When the gas-phase protolysis CoCp2 + HCl → CoCpCl + CpH is calculated with PBE0-D3(BJ) on a saddle from the learned potential OrbMol-v2 (remark: not checked against measurements; DFT didn't confirm this saddle), the transition-state electronic energy relative to the separated reactants (quartet path) is 21.6 kJ/mol. We ran r2SCAN-D4 on a saddle from the learned potential OrbMol-v2 on the gas-phase ligand exchange Rh(CH2CHCH2)3 + Al(C2H5)3 → Rh(CH2CHCH2)2(C2H5) + Al(CH2CHCH2)(C2H5)2 (remark: not checked against measurements; DFT didn't confirm this saddle) and found that its relative electronic energy of the singlet TS for step 2 of 2 (separated reactants taken as zero) is 33.2 kJ/mol. We ran r2SCAN-D4 on a saddle from the learned potential OrbMol-v2 on the ligand-exchange pathway from Ga(CH3)3 + Zn(C2H5)2 to Ga(C2H5)(CH3)2 + Zn(C2H5)(CH3) in the gas phase (remark: not checked against measurements; DFT didn't confirm this saddle) and found that its electronic energy of the singlet transition state relative to the separated reactants is -31.9 kJ/mol. We ran PBE0-D3(BJ) on a saddle from the learned potential OrbMol-v2 on the gas-phase ligand exchange Rh(acac)(cod) + Al(CH3)3 → Rh(CH3)(cod) + Al(acac)(CH3)2 (acac: acetylacetonate, cod: 1,5-cyclooctadiene) (remark: not checked against measurements; DFT didn't confirm this saddle) and found that its relative electronic energy of the singlet TS for step 1 of 2 (separated reactants taken as zero) is -60.9 kJ/mol. We ran ωB97M-V on a saddle from the learned potential OrbMol-v2 on the ligand-exchange pathway from Ni(CH2CHCH2)2 + Al(CH3)3 to Ni(CH2CHCH2)(CH3) + Al(CH2CHCH2)(CH3)2 in the gas phase (remark: not checked against measurements; DFT didn't confirm this saddle) and found that its relative electronic energy of the singlet TS for step 1 of 2 (separated reactants taken as zero) is -27.0 kJ/mol. We ran r2SCAN-D4 on a saddle from the learned potential OrbMol-v2 on the gas-phase oxidative addition Ni(CO)3 + HCl → NiHCl(CO)3 (remark: not checked against measurements; DFT didn't confirm this saddle) and found that its electronic energy of the singlet transition state relative to the separated reactants is 64.5 kJ/mol. We ran r2SCAN-D4 on a saddle from the learned potential OrbMol-v2 on the gas-phase oxidative addition Ru(CH2CHCHCH2)(CO)2 + H2 → RuH2(CH2CHCHCH2)(CO)2 (remark: not checked against measurements; DFT didn't confirm this saddle) and found that its relative electronic energy of the singlet TS for step 2 of 2 (separated reactants taken as zero) is -60.2 kJ/mol. When the gas-phase protolysis IrF6 + N2H4 → Ir(NH2NH)F5 + HF is calculated with PW6B95-D3(BJ) on a saddle from the learned potential OrbMol-v2 (remark: not checked against measurements; DFT didn't confirm this saddle; strong spin-orbit coupling is left out), the transition-state electronic energy relative to the separated reactants (doublet path, step 2 of 2) is -87.0 kJ/mol. We ran r2SCAN-D4 on a saddle from the learned potential OrbMol-v2 on the gas-phase ligand exchange SiHCl3 + Zn(C2H5)2 → SiCl3CH2CH3 + ZnH(C2H5) (remark: not checked against measurements; DFT didn't confirm this saddle) and found that its electronic energy of the singlet transition state relative to the separated reactants is 242.8 kJ/mol. We ran PW6B95-D3(BJ) on a saddle from the learned potential OrbMol-v2 on the vapor-phase reaction of Co(acac)2 with AlH3 to form CoH(acac) and AlH2(acac) (acac: acetylacetonate) (remark: not checked against measurements; DFT didn't confirm this saddle) and found that its transition-state electronic energy relative to the separated reactants (quartet path, step 1 of 2) is -100.6 kJ/mol. When the gas-phase formation of IrCl(CO)4 and H2 from IrH(CO)4 and HCl by protonolysis is calculated with PW6B95-D3(BJ) on a saddle from the learned potential OrbMol-v2 (remark: not checked against measurements; DFT didn't confirm this saddle), the electronic energy of the singlet transition state relative to the separated reactants is 152.3 kJ/mol. When the gas-phase ligand exchange RuCp2 + Al(CH3)3 → Ru(CH3)Cp + Al(CH3)2Cp is calculated with r2SCAN-D4 on a saddle from the learned potential OrbMol-v2 (remark: not checked against measurements; DFT didn't confirm this saddle), the relative electronic energy of the singlet TS for step 1 of 2 (separated reactants taken as zero) is 131.9 kJ/mol.